Relaxed structures from a DFT study of the reaction O-H* + SiMeCl3 → O-SiMeCl2* + HCl (first ligand exchange) on hydroxylated α-Al2O3(0001), with 15.3 bridging OH per nm²

They can include metastable forms, forms that only their symmetry keeps from distorting, and reference structures, such as a clean host or a free molecule. Many lattices were held, and may come from another functional. Learned potentials proposed many of the starting structures, and made any amorphous part.

A slab (49 Al, 1 C, 3 Cl, 24 H, 84 O and 1 Si atoms), relaxed in r2SCAN+rVV10 with the first 35 atoms held:
162
Lattice="12.5758 0 0 -6.2879 10.891 0 0 0 25" pbc="T T F"
Al 0.001 0 6
Al 8.085 1.556 6
Al 3.594 3.112 6
Al -0.897 4.668 6
Al 7.187 6.224 6
Al 2.696 7.78 6
Al -1.796 9.335 6
O 11.002 0.59 6.137
O 1.299 1.069 6.137
O 3.871 1.453 6.137
O 6.511 2.146 6.137
O 9.383 2.625 6.137
O -0.621 3.009 6.137
O 2.019 3.702 6.137
O 4.892 4.181 6.137
O 7.464 4.565 6.137
O -2.472 5.258 6.137
O 0.401 5.737 6.137
O 2.972 6.121 6.137
O 5.612 6.814 6.137
O -4.091 7.293 6.137
O -1.519 7.677 6.137
O 1.121 8.369 6.137
O 3.994 8.848 6.137
O 6.565 9.233 6.137
O -3.37 9.925 6.137
O -0.498 10.404 6.137
O 2.074 10.789 6.137
Al 5.391 1.038 7.002
Al 0.899 2.594 7.002
Al 8.984 4.149 7.002
Al 4.492 5.705 7.002
Al 0.001 7.261 7.002
Al -4.491 8.817 7.002
Al 3.594 10.373 7.002
Al 2.695 0.519 7.278
Al 10.78 2.075 7.278
Al 6.289 3.631 7.278
Al 1.797 5.187 7.278
Al -2.694 6.742 7.278
Al 5.39 8.298 7.279
Al 0.899 9.854 7.278
O 4.276 0.066 8.278
O 6.788 0.559 8.277
O 9.598 0.932 8.277
O -0.215 1.622 8.278
O 2.296 2.114 8.275
O 5.108 2.487 8.277
O 7.869 3.178 8.279
O 10.38 3.671 8.275
O 0.616 4.044 8.276
O 3.378 4.734 8.277
O 5.889 5.227 8.276
O 8.7 5.6 8.277
O -1.114 6.29 8.278
O 1.398 6.783 8.277
O 4.209 7.155 8.277
O 6.971 7.846 8.279
O -3.093 8.338 8.276
O -0.282 8.711 8.277
O 2.478 9.401 8.28
O 4.99 9.894 8.276
O -4.774 10.267 8.277
Al 8.086 1.555 9.15
Al 3.594 3.11 9.148
Al -0.897 4.666 9.149
Al 7.187 6.222 9.15
Al -1.795 9.334 9.148
Al -6.287 10.89 9.149
Al 2.697 7.777 9.15
Al 5.388 1.039 9.606
Al 0.896 2.594 9.606
Al 8.98 4.151 9.606
Al 4.49 5.705 9.607
Al -0.002 7.261 9.605
Al -4.495 8.818 9.606
Al 3.591 10.373 9.607
O 8.36 0.122 10.46
O 11.186 0.478 10.464
O 1.111 0.964 10.461
O 3.869 1.676 10.459
O 6.696 2.033 10.465
O 9.196 2.521 10.463
O -0.626 3.233 10.454
O 2.207 3.588 10.457
O 4.706 4.074 10.46
O 7.462 4.79 10.46
O -2.287 5.145 10.463
O 0.213 5.633 10.461
O 2.97 6.345 10.457
O 5.797 6.701 10.464
O 8.297 7.188 10.462
O -1.518 7.902 10.462
O 1.302 8.255 10.47
O 3.804 8.743 10.462
O 6.563 9.457 10.459
O -3.186 9.813 10.463
O -0.684 10.299 10.461
Al 2.695 0.518 11.383
Al 10.781 2.074 11.383
Al 6.289 3.629 11.384
Al 1.799 5.182 11.379
Al -2.695 6.74 11.38
Al 5.39 8.297 11.384
Al 0.901 9.853 11.382
Al 12.553 0.02 11.717
Al 8.064 1.577 11.717
Al 3.572 3.13 11.714
Al -0.917 4.686 11.716
Al 7.163 6.244 11.718
Al 2.672 7.798 11.719
Al -1.82 9.356 11.712
O 0.629 4.207 12.54
O 6.945 0.441 12.611
H 4.817 0.607 12.642
O 9.605 1.102 12.563
O -0.422 1.542 12.622
O 2.446 1.998 12.602
H 0.332 2.159 12.636
O 5.113 2.653 12.562
O 7.661 3.098 12.623
O -2.04 3.556 12.607
H 8.416 3.714 12.645
O 3.173 4.65 12.616
O 6.04 5.109 12.605
H 3.931 5.262 12.643
O 8.707 5.768 12.562
O -1.317 6.212 12.62
O 1.563 6.657 12.619
H -0.565 6.829 12.609
O 4.216 7.325 12.561
O 6.763 7.765 12.623
O -2.94 8.221 12.604
H 7.517 8.381 12.643
O -0.281 8.887 12.576
O 2.272 9.321 12.624
O 5.142 9.778 12.604
H 3.029 9.933 12.643
O -4.768 10.434 12.562
O -2.22 10.876 12.623
H 7.367 0.154 13.425
H 2.841 1.719 13.433
H -1.639 3.275 13.435
H 6.436 4.822 13.433
H 2.026 6.337 13.402
H -2.533 7.933 13.426
H 5.538 9.49 13.431
H 9.775 1.367 13.468
H 5.274 2.917 13.468
H 0.808 4.395 13.462
H 8.87 6.033 13.468
H 4.37 7.581 13.471
H -0.151 9.239 13.458
H -4.603 10.701 13.467
H 0.109 7.265 14.634
C 0.037 7.327 15.725
Cl 0.538 4.173 15.921
Cl 3.055 6.3 15.852
H -1 7.159 16.025
H 0.35 8.322 16.053
Si 1.123 6.056 16.474
Cl 1.097 6.14 18.509

A slab (49 Al, 1 C, 3 Cl, 24 H, 84 O and 1 Si atoms), relaxed in r2SCAN+rVV10 with the first 35 atoms held:
162
Lattice="12.5758 0 0 -6.2879 10.891 0 0 0 25" pbc="T T F"
Al 0.001 0 6
Al 8.085 1.556 6
Al 3.594 3.112 6
Al -0.897 4.668 6
Al 7.187 6.224 6
Al 2.696 7.78 6
Al -1.796 9.335 6
O 11.002 0.59 6.137
O 1.299 1.069 6.137
O 3.871 1.453 6.137
O 6.511 2.146 6.137
O 9.383 2.625 6.137
O -0.621 3.009 6.137
O 2.019 3.702 6.137
O 4.892 4.181 6.137
O 7.464 4.565 6.137
O -2.472 5.258 6.137
O 0.401 5.737 6.137
O 2.972 6.121 6.137
O 5.612 6.814 6.137
O -4.091 7.293 6.137
O -1.519 7.677 6.137
O 1.121 8.369 6.137
O 3.994 8.848 6.137
O 6.565 9.233 6.137
O -3.37 9.925 6.137
O -0.498 10.404 6.137
O 2.074 10.788 6.137
Al 5.39 1.038 7.002
Al 0.899 2.594 7.002
Al 8.984 4.149 7.002
Al 4.492 5.705 7.002
Al 0.001 7.261 7.002
Al -4.49 8.817 7.002
Al 3.594 10.373 7.002
Al 2.696 0.519 7.279
Al 10.78 2.075 7.278
Al 6.289 3.631 7.279
Al 1.798 5.187 7.278
Al -2.694 6.743 7.278
Al 5.39 8.298 7.279
Al 0.899 9.854 7.279
O 4.276 0.067 8.279
O 6.788 0.559 8.277
O 9.599 0.932 8.278
O -0.215 1.622 8.278
O 2.297 2.114 8.276
O 5.108 2.488 8.278
O 7.869 3.179 8.28
O 10.38 3.672 8.277
O 0.617 4.043 8.275
O 3.378 4.734 8.279
O 5.89 5.226 8.277
O 8.7 5.599 8.278
O -1.115 6.289 8.279
O 1.397 6.782 8.275
O 4.208 7.155 8.277
O 6.97 7.846 8.278
O -3.094 8.338 8.275
O -0.283 8.711 8.276
O 2.48 9.402 8.278
O 4.991 9.894 8.276
O -4.774 10.267 8.277
Al -0.895 4.666 9.147
Al 7.187 6.223 9.147
Al 2.695 7.778 9.15
Al -1.795 9.334 9.149
Al -6.286 10.889 9.149
Al 8.086 1.554 9.151
Al 3.595 3.11 9.15
Al 5.388 1.038 9.608
Al 0.899 2.594 9.606
Al 8.98 4.151 9.607
Al 4.487 5.705 9.607
Al -0.002 7.262 9.607
Al -4.493 8.818 9.607
Al 3.59 10.372 9.607
O 8.361 0.123 10.46
O 11.187 0.476 10.462
O 1.112 0.963 10.462
O 3.87 1.678 10.46
O 6.696 2.035 10.466
O 9.196 2.521 10.463
O -0.624 3.232 10.453
O 2.205 3.589 10.462
O 4.706 4.076 10.463
O 7.464 4.789 10.464
O -2.294 5.143 10.475
O 0.211 5.629 10.458
O 2.969 6.345 10.459
O 5.796 6.701 10.462
O 8.298 7.188 10.461
O -1.523 7.899 10.458
O 1.307 8.259 10.459
O 3.807 8.742 10.462
O 6.563 9.456 10.459
O -3.185 9.813 10.463
O -0.685 10.298 10.461
Al 2.698 0.517 11.383
Al 10.781 2.071 11.372
Al 6.288 3.628 11.387
Al 1.798 5.184 11.386
Al -2.693 6.743 11.388
Al 5.389 8.297 11.383
Al 0.9 9.853 11.384
Al 12.556 0.018 11.716
Al 8.064 1.576 11.719
Al 3.571 3.134 11.718
Al -0.915 4.684 11.711
Al 7.161 6.242 11.707
Al 2.672 7.798 11.717
Al -1.816 9.355 11.716
O 6.939 0.443 12.602
H 4.823 0.598 12.647
O 9.607 1.101 12.561
O -0.419 1.543 12.62
O 2.446 1.998 12.602
H 0.342 2.151 12.633
O 5.112 2.657 12.565
O 7.663 3.097 12.63
O -2.026 3.545 12.617
O 0.624 4.208 12.555
O 3.167 4.654 12.624
O 6.042 5.11 12.606
H 3.916 5.274 12.65
O 8.695 5.788 12.591
O -1.316 6.203 12.626
O 1.537 6.67 12.59
H -0.56 6.819 12.638
O 4.214 7.322 12.561
O 6.764 7.764 12.621
O -2.936 8.221 12.607
H 7.512 8.388 12.635
O -0.273 8.878 12.552
O 2.271 9.319 12.623
O 5.142 9.777 12.604
H 3.027 9.934 12.647
O -4.767 10.431 12.561
O -2.22 10.875 12.623
H 8.415 3.713 12.66
H 7.323 0.154 13.435
H 2.839 1.715 13.433
H -1.565 3.199 13.388
H 6.452 4.825 13.428
H 8.767 6.211 13.449
H 1.877 6.403 13.448
H -2.529 7.966 13.441
H 5.538 9.491 13.432
H 9.768 1.37 13.466
H 5.275 2.923 13.471
H 0.783 4.464 13.465
H 4.376 7.575 13.47
H -0.098 9.079 13.471
H -4.594 10.685 13.468
H -2.401 4.971 14.507
C -2.469 4.955 15.599
Cl 0.703 5.446 15.795
Cl -1.439 7.989 15.75
H 9.115 5.294 15.912
H 10.242 3.928 15.953
Si -1.186 6.04 16.325
Cl -1.261 6.006 18.363

A slab (49 Al, 1 C, 3 Cl, 24 H, 84 O and 1 Si atoms), relaxed in r2SCAN+rVV10 with the first 35 atoms held:
162
Lattice="12.5758 0 0 -6.2879 10.891 0 0 0 25" pbc="T T F"
Al 0.001 0 6
Al 8.085 1.556 6
Al 3.594 3.112 6
Al -0.897 4.668 6
Al 7.187 6.224 6
Al 2.696 7.78 6
Al -1.796 9.335 6
O 11.002 0.59 6.137
O 1.299 1.069 6.137
O 3.871 1.453 6.137
O 6.511 2.146 6.137
O 9.383 2.625 6.137
O -0.621 3.009 6.137
O 2.019 3.702 6.137
O 4.892 4.181 6.137
O 7.464 4.565 6.137
O -2.472 5.258 6.137
O 0.401 5.737 6.137
O 2.972 6.121 6.137
O 5.612 6.814 6.137
O -4.091 7.293 6.137
O -1.519 7.677 6.137
O 1.121 8.369 6.137
O 3.994 8.848 6.137
O 6.565 9.233 6.137
O -3.37 9.925 6.137
O -0.498 10.404 6.137
O 2.074 10.789 6.137
Al 5.391 1.038 7.002
Al 0.899 2.594 7.002
Al 8.984 4.149 7.002
Al 4.492 5.705 7.002
Al 0.001 7.261 7.002
Al -4.491 8.817 7.002
Al 3.594 10.373 7.002
Al 2.696 0.519 7.278
Al 10.78 2.075 7.279
Al 6.289 3.631 7.277
Al 1.798 5.187 7.278
Al -2.694 6.742 7.278
Al 5.39 8.298 7.278
Al 0.899 9.854 7.278
O 4.277 0.066 8.278
O 6.788 0.559 8.276
O 9.599 0.932 8.277
O -0.215 1.623 8.279
O 2.296 2.116 8.277
O 5.108 2.487 8.275
O 7.87 3.178 8.278
O 10.382 3.671 8.276
O 0.616 4.044 8.278
O 3.376 4.733 8.279
O 5.888 5.226 8.274
O 8.7 5.599 8.277
O -1.114 6.29 8.278
O 1.398 6.783 8.275
O 4.208 7.154 8.276
O 6.971 7.846 8.278
O -3.093 8.338 8.276
O -0.282 8.711 8.277
O 2.479 9.402 8.278
O 4.991 9.894 8.276
O -4.774 10.268 8.277
Al 8.087 1.555 9.15
Al 3.597 3.11 9.147
Al -0.896 4.668 9.147
Al 7.186 6.222 9.149
Al 2.696 7.778 9.149
Al -1.794 9.333 9.149
Al -6.287 10.889 9.149
Al 5.39 1.037 9.606
Al 0.896 2.594 9.607
Al 8.979 4.15 9.606
Al 4.489 5.706 9.606
Al -0.001 7.263 9.606
Al -4.494 8.816 9.606
Al 3.591 10.373 9.607
O 8.361 0.122 10.459
O 11.188 0.479 10.465
O 1.111 0.965 10.462
O 3.868 1.676 10.455
O 6.696 2.034 10.462
O 9.197 2.521 10.462
O -0.62 3.234 10.463
O 2.199 3.587 10.475
O 4.702 4.073 10.458
O 7.461 4.789 10.458
O -2.287 5.146 10.461
O 0.214 5.633 10.461
O 2.968 6.343 10.458
O 5.8 6.703 10.457
O 8.298 7.187 10.461
O -1.521 7.9 10.459
O 1.306 8.257 10.463
O 3.806 8.742 10.46
O 6.565 9.458 10.458
O -3.185 9.812 10.462
O -0.685 10.298 10.462
Al 2.696 0.516 11.372
Al 10.78 2.073 11.384
Al 6.289 3.629 11.385
Al 1.798 5.187 11.388
Al -2.695 6.741 11.383
Al 5.392 8.297 11.381
Al 0.901 9.852 11.384
Al 12.555 0.019 11.718
Al 8.062 1.578 11.718
Al 3.576 3.128 11.712
Al -0.923 4.687 11.708
Al 7.164 6.243 11.716
Al 2.675 7.801 11.716
Al -1.817 9.354 11.717
O 4.22 7.322 12.548
O 6.937 0.442 12.601
H 4.834 0.595 12.634
O 9.603 1.101 12.563
O -0.423 1.54 12.628
O 2.465 1.991 12.618
O 5.115 2.654 12.557
O 7.658 3.098 12.623
O -2.043 3.554 12.604
H 8.408 3.718 12.649
O 0.612 4.23 12.59
O 3.176 4.649 12.627
O 6.029 5.115 12.588
H 3.932 5.265 12.637
O 8.706 5.766 12.559
O -1.321 6.209 12.621
O 1.556 6.665 12.607
H -0.573 6.833 12.636
O 6.763 7.764 12.621
O -2.942 8.221 12.603
H 7.518 8.379 12.645
O -0.276 8.876 12.561
O 2.271 9.32 12.623
O 5.142 9.777 12.601
H 3.026 9.934 12.648
O -4.765 10.437 12.56
O -2.216 10.878 12.621
H 0.329 2.156 12.662
H 7.325 0.162 13.435
H 2.925 1.644 13.389
H -1.636 3.267 13.426
H 6.368 4.849 13.447
H 1.966 6.409 13.44
H -2.549 7.934 13.432
H 5.525 9.484 13.432
H 9.768 1.363 13.469
H 5.279 2.91 13.467
H 0.689 4.642 13.453
H 8.87 6.016 13.469
H 4.4 7.52 13.467
H -0.104 9.128 13.469
H -4.604 10.706 13.465
H 2.173 3.461 14.558
C 2.118 3.452 15.651
Cl 3.142 6.49 15.744
Cl 5.288 3.947 15.802
H 2.264 2.43 16.013
H 1.128 3.789 15.973
Si 3.406 4.551 16.346
Cl 3.355 4.549 18.385

A slab (49 Al, 1 C, 2 Cl, 23 H, 84 O and 1 Si atoms), relaxed in r2SCAN+rVV10 with the first 35 atoms held:
160
Lattice="12.5758 0 0 -6.2879 10.891 0 0 0 25" pbc="T T F"
Al 0.001 0 6
Al 8.085 1.556 6
Al 3.594 3.112 6
Al -0.897 4.668 6
Al 7.187 6.224 6
Al 2.696 7.78 6
Al -1.796 9.335 6
O 11.002 0.59 6.137
O 1.299 1.069 6.137
O 3.871 1.453 6.137
O 6.511 2.146 6.137
O 9.383 2.625 6.137
O -0.621 3.009 6.137
O 2.019 3.702 6.137
O 4.892 4.181 6.137
O 7.464 4.565 6.137
O -2.472 5.258 6.137
O 0.401 5.737 6.137
O 2.972 6.121 6.137
O 5.612 6.814 6.137
O -4.091 7.293 6.137
O -1.519 7.677 6.137
O 1.121 8.369 6.137
O 3.994 8.848 6.137
O 6.565 9.233 6.137
O -3.37 9.925 6.137
O -0.498 10.404 6.137
O 2.074 10.789 6.137
Al 5.391 1.038 7.002
Al 0.899 2.594 7.002
Al 8.984 4.149 7.002
Al 4.492 5.705 7.002
Al 0.001 7.261 7.002
Al -4.491 8.817 7.002
Al 3.594 10.373 7.002
Al 2.696 0.518 7.276
Al 10.779 2.074 7.278
Al 6.29 3.631 7.278
Al 1.797 5.188 7.279
Al -2.694 6.743 7.278
Al 5.39 8.299 7.282
Al 0.9 9.856 7.278
O 4.278 0.068 8.274
O 6.79 0.563 8.274
O 9.6 0.933 8.277
O -0.215 1.622 8.28
O 2.296 2.113 8.272
O 5.109 2.488 8.275
O 7.871 3.179 8.278
O 10.382 3.67 8.273
O 0.617 4.045 8.279
O 3.374 4.736 8.285
O 5.887 5.225 8.274
O 8.7 5.599 8.273
O -1.108 6.288 8.279
O 1.401 6.783 8.283
O 4.2 7.149 8.29
O 6.97 7.846 8.275
O -3.092 8.34 8.27
O -0.277 8.711 8.277
O 2.475 9.403 8.28
O 4.99 9.894 8.275
O -4.775 10.268 8.275
Al 3.596 3.106 9.139
Al -0.898 4.664 9.144
Al 7.185 6.222 9.145
Al -1.793 9.336 9.142
Al 8.09 1.557 9.152
Al 2.691 7.787 9.163
Al 6.288 10.886 9.155
Al 5.397 1.039 9.604
Al 0.892 2.584 9.602
Al 8.982 4.151 9.604
Al 4.484 5.707 9.615
Al 0.003 7.266 9.608
Al -4.494 8.821 9.603
Al 3.593 10.374 9.61
O 8.307 7.188 10.447
O -1.522 7.903 10.445
O -0.678 10.3 10.449
O 8.362 0.126 10.458
O 11.188 0.48 10.465
O 1.113 0.964 10.464
O 3.875 1.674 10.455
O 6.699 2.041 10.463
O 9.2 2.524 10.462
O -0.62 3.24 10.455
O 2.208 3.572 10.453
O 4.702 4.074 10.462
O 7.467 4.793 10.455
O -2.281 5.15 10.453
O 0.228 5.645 10.481
O 2.938 6.326 10.503
O 5.803 6.699 10.455
O 1.312 8.24 10.49
O 3.803 8.739 10.453
O 6.564 9.46 10.454
O -3.183 9.816 10.455
Al 2.695 0.516 11.38
Al 10.785 2.076 11.386
Al 6.296 3.645 11.387
Al 1.795 5.134 11.361
Al -2.691 6.75 11.373
Al 5.399 8.299 11.394
Al 0.909 9.855 11.383
Al 12.551 0.012 11.731
Al 8.064 1.584 11.721
Al 3.6 3.112 11.698
Al -0.931 4.699 11.71
Al 7.188 6.258 11.707
Al 2.711 7.788 11.744
Al -1.815 9.361 11.701
O -0.271 8.887 12.526
O 6.938 0.447 12.598
H 4.839 0.594 12.634
O 9.607 1.111 12.564
O -0.42 1.545 12.622
O 2.466 2.005 12.615
H 0.344 2.147 12.647
O 5.129 2.665 12.564
O 7.661 3.11 12.622
O -2.039 3.563 12.602
H 8.415 3.726 12.649
O 0.613 4.261 12.553
O 3.189 4.657 12.563
O 6.044 5.145 12.589
O 8.721 5.768 12.551
O -1.326 6.223 12.606
H 4.461 6.419 12.636
H -0.612 6.881 12.624
O 4.262 7.368 12.567
O 6.801 7.781 12.597
O -2.934 8.231 12.593
H 7.555 8.395 12.617
O 2.289 9.331 12.612
O 5.126 9.776 12.587
H 3.047 9.944 12.635
O -4.759 10.443 12.555
O -2.213 10.88 12.612
O 1.65 6.754 12.903
H 7.298 0.162 13.442
H 2.874 1.671 13.419
H -1.654 3.287 13.438
H 6.396 4.892 13.447
H -2.554 7.959 13.434
H 5.408 9.404 13.428
H 9.775 1.359 13.473
H 5.322 2.899 13.472
H 0.714 4.468 13.487
H 2.864 4.523 13.459
H 8.895 6.026 13.457
H -0.159 9.091 13.457
H -4.594 10.647 13.476
Si 1.768 6.942 14.489
H 3.265 8.808 14.939
H 4.129 7.272 15.052
C 3.195 7.779 15.296
Cl 1.727 5.027 15.396
Cl 0.072 7.796 15.352
H 3.033 7.773 16.377

A slab (49 Al, 1 C, 2 Cl, 23 H, 84 O and 1 Si atoms), relaxed in r2SCAN+rVV10 with the first 35 atoms held:
160
Lattice="12.5758 0 0 -6.2879 10.891 0 0 0 25" pbc="T T F"
Al 0.001 0 6
Al 8.085 1.556 6
Al 3.594 3.112 6
Al -0.897 4.668 6
Al 7.187 6.224 6
Al 2.696 7.78 6
Al -1.796 9.335 6
O 11.002 0.59 6.137
O 1.299 1.069 6.137
O 3.871 1.453 6.137
O 6.511 2.146 6.137
O 9.383 2.625 6.137
O -0.621 3.009 6.137
O 2.019 3.702 6.137
O 4.892 4.181 6.137
O 7.464 4.565 6.137
O -2.472 5.258 6.137
O 0.401 5.737 6.137
O 2.972 6.121 6.137
O 5.612 6.814 6.137
O -4.091 7.293 6.137
O -1.519 7.677 6.137
O 1.121 8.369 6.137
O 3.994 8.848 6.137
O 6.565 9.233 6.137
O -3.37 9.925 6.137
O -0.498 10.404 6.137
O 2.074 10.789 6.137
Al 5.391 1.038 7.002
Al 0.899 2.594 7.002
Al 8.984 4.149 7.002
Al 4.492 5.705 7.002
Al 0.001 7.261 7.002
Al -4.491 8.817 7.002
Al 3.594 10.373 7.002
Al 2.696 0.519 7.276
Al 10.779 2.075 7.278
Al 6.289 3.631 7.278
Al 1.797 5.188 7.28
Al -2.694 6.742 7.278
Al 5.39 8.299 7.28
Al 0.899 9.855 7.278
O 4.277 0.067 8.274
O 6.79 0.561 8.274
O 9.599 0.932 8.277
O -0.215 1.622 8.276
O 2.297 2.113 8.271
O 5.108 2.488 8.275
O 7.87 3.179 8.278
O 10.38 3.671 8.273
O 0.617 4.046 8.278
O 3.376 4.739 8.286
O 5.888 5.226 8.272
O 8.701 5.6 8.276
O -1.109 6.288 8.28
O 1.401 6.784 8.283
O 4.201 7.151 8.29
O 6.97 7.846 8.276
O -3.093 8.339 8.272
O -0.277 8.71 8.278
O 2.476 9.403 8.282
O 4.99 9.893 8.275
O -4.774 10.267 8.274
Al 3.596 3.106 9.144
Al -0.898 4.664 9.149
Al 7.186 6.221 9.147
Al -1.793 9.335 9.144
Al -6.286 10.889 9.147
Al 8.088 1.557 9.151
Al 2.69 7.786 9.161
Al 5.393 1.037 9.604
Al 0.895 2.589 9.601
Al 8.983 4.151 9.606
Al 4.485 5.706 9.612
Al -0.001 7.264 9.61
Al -4.49 8.818 9.602
Al 3.591 10.376 9.608
O -0.624 3.238 10.447
O 2.215 3.575 10.445
O -1.528 7.9 10.446
O -0.683 10.299 10.449
O 8.362 0.122 10.461
O 11.188 0.479 10.462
O 1.113 0.963 10.458
O 3.874 1.675 10.456
O 6.7 2.034 10.462
O 9.2 2.522 10.462
O 4.711 4.074 10.457
O 7.465 4.79 10.458
O -2.281 5.148 10.458
O 0.231 5.647 10.482
O 2.944 6.342 10.507
O 5.803 6.699 10.451
O 8.297 7.188 10.457
O 1.309 8.246 10.49
O 3.802 8.741 10.458
O 6.566 9.459 10.45
O -3.186 9.816 10.455
Al 2.697 0.518 11.381
Al 10.786 2.08 11.383
Al 6.296 3.63 11.382
Al 1.809 5.137 11.373
Al -2.698 6.745 11.377
Al 5.4 8.302 11.362
Al 0.898 9.859 11.386
Al 12.555 0.022 11.716
Al 8.068 1.576 11.722
Al 3.587 3.121 11.71
Al -0.916 4.699 11.718
Al 7.166 6.244 11.715
Al 2.684 7.799 11.746
Al -1.822 9.359 11.705
O 0.639 4.236 12.511
O 4.257 7.318 12.508
O -0.275 8.883 12.518
O 6.936 0.445 12.597
H 4.824 0.598 12.643
O 9.612 1.106 12.564
O -0.416 1.548 12.615
O 2.445 2.006 12.594
H 0.348 2.151 12.624
O 5.122 2.657 12.562
O 7.667 3.101 12.621
O -2.031 3.564 12.604
H 8.423 3.715 12.641
O 3.175 4.651 12.593
O 6.047 5.111 12.608
H 3.922 5.274 12.611
O 8.708 5.768 12.556
O -1.327 6.222 12.612
H -0.616 6.885 12.617
O 6.769 7.77 12.613
O -2.942 8.227 12.597
H 7.529 8.378 12.639
O 2.284 9.331 12.63
O 5.145 9.778 12.597
H 3.034 9.954 12.647
O -4.766 10.438 12.555
O -2.221 10.878 12.614
O 1.629 6.741 12.889
H 7.282 0.157 13.447
H 2.817 1.733 13.438
H -1.643 3.291 13.441
H 0.855 4.307 13.446
H 6.463 4.812 13.423
H 4.502 7.479 13.417
H -2.558 7.957 13.437
H 5.54 9.482 13.422
H 9.774 1.365 13.471
H 5.281 2.914 13.471
H 8.891 6.017 13.463
H -0.139 9.055 13.453
H -4.589 10.673 13.466
Si 1.715 6.791 14.487
H 3.528 8.378 14.995
H 4.093 6.676 15.151
C 3.263 7.369 15.323
Cl 1.317 4.958 15.406
Cl 0.226 7.975 15.36
H 3.073 7.398 16.398

A slab (49 Al, 1 C, 2 Cl, 23 H, 84 O and 1 Si atoms), relaxed in r2SCAN+rVV10 with the first 35 atoms held:
160
Lattice="12.5758 0 0 -6.2879 10.891 0 0 0 25" pbc="T T F"
Al 0.001 0 6
Al 8.085 1.556 6
Al 3.594 3.112 6
Al -0.897 4.668 6
Al 7.187 6.224 6
Al 2.696 7.78 6
Al -1.796 9.335 6
O 11.002 0.59 6.137
O 1.299 1.069 6.137
O 3.871 1.453 6.137
O 6.511 2.146 6.137
O 9.383 2.625 6.137
O -0.621 3.009 6.137
O 2.019 3.702 6.137
O 4.892 4.181 6.137
O 7.464 4.565 6.137
O -2.472 5.258 6.137
O 0.401 5.737 6.137
O 2.972 6.121 6.137
O 5.612 6.814 6.137
O -4.091 7.293 6.137
O -1.519 7.677 6.137
O 1.121 8.369 6.137
O 3.994 8.848 6.137
O 6.565 9.233 6.137
O -3.37 9.925 6.137
O -0.498 10.404 6.137
O 2.074 10.789 6.137
Al 5.391 1.038 7.002
Al 0.899 2.594 7.002
Al 8.984 4.149 7.002
Al 4.492 5.705 7.002
Al 0.001 7.261 7.002
Al -4.491 8.817 7.002
Al 3.594 10.373 7.002
Al 2.695 0.519 7.281
Al 10.78 2.073 7.278
Al 6.289 3.63 7.278
Al 1.798 5.186 7.279
Al -2.695 6.743 7.275
Al 5.39 8.3 7.281
Al 0.9 9.855 7.276
O 4.277 0.069 8.278
O 6.788 0.558 8.273
O 9.6 0.931 8.275
O -0.213 1.623 8.278
O 2.296 2.123 8.289
O 5.109 2.492 8.283
O 7.871 3.177 8.276
O 10.38 3.67 8.27
O 0.623 4.043 8.284
O 3.377 4.729 8.288
O 5.885 5.221 8.28
O 8.698 5.598 8.272
O -1.116 6.29 8.271
O 1.4 6.781 8.276
O 4.204 7.149 8.283
O 6.969 7.845 8.276
O -3.093 8.339 8.273
O -0.283 8.711 8.274
O 2.479 9.403 8.272
O 4.993 9.894 8.274
O -4.773 10.269 8.276
Al 8.089 1.551 9.148
Al -0.901 4.665 9.138
Al 7.186 6.221 9.144
Al -1.795 9.336 9.146
Al 0.003 0.001 9.154
Al 3.601 3.109 9.161
Al 2.692 7.785 9.151
Al 5.392 1.037 9.609
Al 0.899 2.595 9.616
Al 8.978 4.144 9.601
Al 4.485 5.705 9.613
Al -0.002 7.268 9.597
Al -4.492 8.82 9.604
Al 3.595 10.37 9.606
O -0.631 3.231 10.448
O 0.191 5.631 10.437
O 8.306 7.185 10.447
O 3.807 8.734 10.445
O 8.364 0.118 10.456
O 11.191 0.475 10.461
O 1.114 0.967 10.467
O 3.865 1.68 10.454
O 6.706 2.033 10.452
O 9.199 2.516 10.458
O 2.217 3.608 10.518
O 4.689 4.087 10.501
O 7.464 4.788 10.454
O -2.296 5.144 10.453
O 2.959 6.307 10.484
O 5.803 6.696 10.461
O -1.516 7.901 10.454
O 1.315 8.251 10.451
O 6.568 9.46 10.454
O -3.18 9.812 10.457
O -0.676 10.295 10.46
Al 2.699 0.511 11.386
Al 10.781 2.065 11.381
Al 6.301 3.632 11.378
Al 1.733 5.194 11.361
Al -2.693 6.743 11.372
Al 5.401 8.304 11.39
Al 0.917 9.838 11.379
Al 12.555 0.012 11.732
Al 8.066 1.571 11.714
Al 3.59 3.117 11.746
Al -0.947 4.68 11.699
Al 7.188 6.252 11.706
Al 2.715 7.781 11.723
Al -1.808 9.352 11.709
O 5.156 2.633 12.512
O 0.602 4.216 12.523
O 1.573 6.641 12.546
O 6.951 0.429 12.608
H 4.834 0.591 12.628
O 9.605 1.098 12.559
O -0.425 1.541 12.621
O 2.46 1.977 12.609
H 0.331 2.154 12.641
O 7.667 3.099 12.617
O 10.523 3.551 12.601
H 8.434 3.7 12.644
O 6.056 5.126 12.604
O 8.719 5.764 12.554
O -1.321 6.21 12.605
H 4.513 6.44 12.609
H -0.592 6.854 12.593
O 4.256 7.372 12.567
O 6.794 7.772 12.6
O -2.937 8.221 12.592
H 7.544 8.391 12.626
O -0.269 8.866 12.568
O 2.282 9.298 12.614
O 5.124 9.776 12.579
O -4.761 10.429 12.558
O -2.208 10.867 12.616
H 3.048 9.9 12.653
O 3.213 4.553 12.892
H 7.367 0.146 13.428
H 5.376 2.681 13.443
H -1.658 3.272 13.432
H 6.471 4.807 13.412
H -2.557 7.944 13.429
H 5.387 9.411 13.428
H 9.78 1.344 13.468
H 2.826 1.694 13.453
H 0.699 4.437 13.454
H 8.883 6.029 13.459
H 1.464 6.58 13.496
H -0.134 9.188 13.461
H -4.596 10.654 13.474
Si 3.364 4.741 14.469
H 5.357 6.176 14.832
H 3.858 7.074 14.985
C 4.336 6.119 15.212
Cl 4.042 2.992 15.391
Cl 1.48 4.998 15.39
H 4.351 5.964 16.294
